{"formula": "3R-molybdenum disulphide", "case": "copper on the molybdenum site (CuMo)", "xc": "DD-RSH-CAM", "remark": "less sure for a partly filled d or f shell; this method missed its lab check", "charge-state transition level (-1/-2) under the CBM [eV]": 0.49}